Compound	Symmetry	Functional	Interband contribution to ε<sub>2</sub> at 0.5 eV	Interband contribution to ε<sub>2</sub> at 0.75 eV	Interband contribution to ε<sub>2</sub> at 1 eV	Interband contribution to ε<sub>2</sub> at 1.25 eV	Interband contribution to ε<sub>2</sub> at 1.5 eV	Interband contribution to ε<sub>2</sub> at 2 eV
La2ZnGe3	Fmmm	r²SCAN	81	56	36	29	23	14